According to CCSD(T)//ωB97X-D3(BJ), gaseous MnI(CO)3 (name: tricarbonyliodomanganese) (remark: not checked against measurements; spin-contaminated; probably a little low, as the bonds to iodine come out too short) has a vertical photodetachment energy of the anion of 2.43 eV.
According to ωB97M-V//ωB97X-D3(BJ), gaseous Pt(OH)(Me-amd) (name: (N,N'-dimethylacetamidinato)(hydroxo)platinum) (remark: not checked against measurements; spin-contaminated) has a VDE of the rearranged anion of 2.76 eV.